First-principles data

formula & space group & case & theory & remark & calculated lowest direct bandgap [eV] \\
\hline
Al2InNP2 & Imm2, orthorhombic & (100)-oriented surface, film thickness 5.6 Å & HSE12s & - & 1.728 \\
Li5NBr2 & Immm & - & DFT (r2SCAN) & - & 3.038 \\
SnPb3S3Se & R3m, rhombohedral & (11-20)-oriented surface, film thickness 10.4 Å & HISS+SOC & doubtful: the cell's symmetry or starting geometry may have kept it from a lower structure & 1.210 \\
Ga2HgPo4 & I-42m, tetragonal & (101)-oriented surface, film thickness 5.5 Å & HISS+SOC & - & 1.353 \\
AuSrAs & P-6m2, hexagonal & (11-20)-oriented surface, film thickness 8.8 Å & MS-B86bl & doubtful: the gap is so narrow that the bands may be crossed or inverted & 0.065 \\
SnHgNa2Se4 & I-4, tetragonal & (100)-oriented surface, film thickness 10.1 Å & hybrid DFT (HSE06) & - & 2.562 \\
Pb4Mg3Se7 & C2/m, monoclinic & (110)-oriented surface, film thickness 8.0 Å & DFT-PBEsol & - & 1.776 \\
ordered GaTe0.25Se0.25S0.5 & Pm, monoclinic & atomically thin sheet, N = 2 layers & HISS & - & 2.362 \\
IrPTe & Pca2_1, orthorhombic & (010)-oriented surface, film thickness 12.1 Å & hybrid DFT (HSE06) & - & 1.335 \\
BiAsS3 & Pnma, orthorhombic & (001)-oriented surface, film thickness 6.5 Å & HISS & - & 2.562 \\
ZnCa5O6 & C2/m, monoclinic & - & PBEsol+U & - & 3.443 \\
ordered InP0.25Sb0.75 & R3m, rhombohedral & (11-20)-oriented surface, film thickness 6.7 Å & hybrid DFT (HSE06) & - & 1.120 \\
ordered Cd0.5Zn0.5Te & Pmc2_1, orthorhombic & (110)-oriented surface, film thickness 11.5 Å & HSE12 & - & 2.484 \\
VSe2H & R3m & - & HSE06+D3(BJ) & - & 2.380 \\
ordered ZnS0.8Se0.2 & I-4m2, tetragonal & - & hybrid DFT (HSE06) & - & 3.097 \\
tetragonal scheelite NbLuO4 & - & (001)-oriented surface, film thickness 8.1 Å & HISS & - & 6.232 \\
Sn2PbTe3 & Immm, orthorhombic & (010)-oriented surface, film thickness 6.3 Å & HISS+SOC & - & 0.833 \\
SrSeO4 & I41/a & - & hybrid DFT (HSE06) & - & 5.973 \\
NiO2 & R-3m & - & r2SCAN+D3(BJ) & - & 1.603 \\
CuAsTe3 & Cmc2_1, orthorhombic & (100)-oriented surface, film thickness 8.5 Å & HISS & - & 0.996 \\
ordered Hf0.5Zr0.5S0.5Se1.5 & Cm, monoclinic & atomically thin sheet, N = 3 layers & HSE06@PBE & - & 1.390 \\
CaO2 & - & (001) thin film, ≈14 Å thick, Ca → Mg substitution at the outermost Ca sites & hybrid DFT (HSE06) & - & 4.317 \\
AuCuSeS3 & P21/m & (001) surface, 15.3 Å film & HSE03+SOC & - & 1.607 \\
ordered CdSn0.5Ge0.5P2 & I-4, tetragonal & (100)-oriented surface, film thickness 5.8 Å & hybrid DFT (HSE06) & - & 1.591 \\
PtTiSr2O6 & I4/m, tetragonal & (100)-oriented surface, film thickness 5.5 Å & hybrid DFT (HSE06) & - & 2.176 \\
CdTl2GeS4 & I-42m, tetragonal & (100)-oriented surface, film thickness 11.5 Å & hybrid DFT (HSE06) & - & 1.774 \\
Ti2ZrSiO8 & Cmmm, orthorhombic & (100)-oriented surface, film thickness 9.5 Å & HISS & - & 3.792 \\
WCa2O5 & C2, monoclinic & (001)-oriented surface, film thickness 10.7 Å & BLYP & - & 3.744 \\
BiLa3Se2 & P-3m1, trigonal & (10-10)-oriented surface, film thickness 3.8 Å & hybrid DFT (HSE06) & doubtful & 0.656 \\
IrSbTe & P2_13, cubic & (001)-oriented surface, film thickness 12.8 Å & SCAN & - & 0.477 \\
ordered Cd0.8Zn0.2S0.8Te0.2 & I-4m2, tetragonal & - & DFT (r2SCAN) & - & 0.965 \\
Al3B2P4As & Cm, monoclinic & (010)-oriented surface, film thickness 3.6 Å & hybrid DFT (HSE06) & - & 2.473 \\